Simulation summary

non-crystalline Al2O3 carrying 7.2 OH per nm² of surface, surface Al atom (bonded to 4 O; 3.4 Å below the adsorbate-free surface's top heavy atom) beside intact adsorbed MoF6, coverage 0.90 per nm²; PBEsol ΔSCF on r2SCAN+rVV10 geometries (remark: its lab check passed, but had no case like this; one small patch, and a learned potential made the glass; the surface is metastable, as it has a lower form; includes a rearrangement of the slab; at best metastable, as a reacted form is lower; a bond of the surface opens); EB(Al 2p3/2) − EB(substrate Al 2p3/2): 0.75 eV